Within r2SCAN+rVV10 with HSE06 band edges, rhombohedral lanthanum aluminate (11-20) grown on cubic bismuth stannate (110) (remark: this method missed its lab check) is found to have a valence band offset ΔEv (positive if lower in the substrate) of 0.45 eV and a conduction band offset ΔEc (positive if lower in the substrate) of 2.37 eV.

Within r2SCAN+rVV10 with HSE06 band edges, rhombohedral KErS2(10-11) grown on rhombohedral Bi2Te2S(0001) (remark: 4f levels left out; this method missed its lab check) is found to have a valence band offset ΔEv (positive if lower in the substrate) of -0.19 eV and a conduction band offset ΔEc (positive if lower in the substrate) of 2.87 eV.

Within r2SCAN+rVV10 with HSE06 band edges, tetragonal yttrium phosphate (100) grown on rhombohedral Ge4As2Te7(0001) is found to have a valence band offset ΔEv (positive if lower in the substrate) of -4.16 eV and a conduction band offset ΔEc (positive if lower in the substrate) of 3.59 eV.

tetragonal AlInAs2(001) [zincblende (100)] grown on tetragonal cadmium tin arsenide (100), coincidence cell 4 was studied in HSE06 (remark: not checked against measurements), where its valence band offset ΔEv (positive if lower in the substrate) equals -0.26 eV.

Within r2SCAN+rVV10 with HSE06 band edges, cubic carbon(100) grown on orthorhombic barium titanate (100) is found to have a valence band offset ΔEv (positive if lower in the substrate) of 2.48 eV and a conduction band offset ΔEc (positive if lower in the substrate) of 4.27 eV.

tetragonal zinc germanium arsenide (110) grown on cubic SiGe(110) was studied in r2SCAN+rVV10 with HSE06 band edges (remark: not checked against measurements), where its valence band offset ΔEv (positive if lower in the substrate) equals -0.15 eV and its conduction band offset ΔEc (positive if lower in the substrate) equals -0.13 eV.

orthorhombic bismuth trifluoride (101) grown on tetragonal palladium(II) selenide (110) was studied in r2SCAN+rVV10 with HSE06 band edges, where its valence band offset ΔEv (positive if lower in the substrate) equals -2.73 eV and its conduction band offset ΔEc (positive if lower in the substrate) equals 1.80 eV.

P-4m2 AlInAs2(001) [zincblende (100)] on I-42d MgSiAs2(001), fit 2 was studied in r2SCAN+rVV10 with dielectric-dependent hybrid r2SCAN band edges (remark: not checked against measurements), where its valence band offset ΔEv (positive if lower in the substrate) equals 0.18 eV and its conduction band offset ΔEc (positive if lower in the substrate) equals -0.20 eV.

Within r2SCAN+rVV10 with HSE06 band edges, P-3m1 SrMg2Bi2(0001) on F-43m GaSb(110) (remark: this method missed its lab check) is found to have a valence band offset ΔEv (positive if lower in the substrate) of 0.20 eV.

tetragonal silver indium sulfide (101) grown on tetragonal zinc tin arsenide (101), coincidence cell 2 was studied in r2SCAN+rVV10 with dielectric-dependent hybrid r2SCAN band edges (remark: this method missed its lab check), where its valence band offset ΔEv (positive if lower in the substrate) equals -0.76 eV and its conduction band offset ΔEc (positive if lower in the substrate) equals 0.37 eV.

Cmc21 Bi2SiO5(100) on P2/c YTaO4(001) was studied in r2SCAN+rVV10 with HSE06 band edges (remark: this method missed its lab check), where its valence band offset ΔEv (positive if lower in the substrate) equals 0.09 eV and its conduction band offset ΔEc (positive if lower in the substrate) equals -1.89 eV.

Within r2SCAN+rVV10 with HSE06 band edges, P4/nmm BiOF(001) on P4/mbm RbAlF4(001) (remark: this method missed its lab check) is found to have a valence band offset ΔEv (positive if lower in the substrate) of 0.07 eV and a conduction band offset ΔEc (positive if lower in the substrate) of -5.51 eV.

orthorhombic AlGaN2(010) [wurtzite (10-10)] grown on silicon carbide (111)B (F-43m) was studied in r2SCAN+rVV10 with HSE06 band edges, where its valence band offset ΔEv (positive if lower in the substrate) equals -0.46 eV and its conduction band offset ΔEc (positive if lower in the substrate) equals 1.71 eV.

Within r2SCAN+rVV10 with HSE06 band edges, tetragonal barium hydride iodide (001) grown on orthorhombic zinc monoarsenide (100) is found to have a valence band offset ΔEv (positive if lower in the substrate) of -1.00 eV and a conduction band offset ΔEc (positive if lower in the substrate) of 1.58 eV.

tetragonal magnesium silicon arsenide (001) grown on cubic indium phosphide (100), coincidence cell 2 was studied in r2SCAN+rVV10 (remark: not checked against measurements), where its valence band offset ΔEv (positive if lower in the substrate) equals 0.05 eV.

orthorhombic iron diselenide (101) grown on monoclinic arsenic triselenide (010) was studied in r2SCAN+rVV10 with HSE06 band edges, where its valence band offset ΔEv (positive if lower in the substrate) equals 0.32 eV and its conduction band offset ΔEc (positive if lower in the substrate) equals -0.08 eV.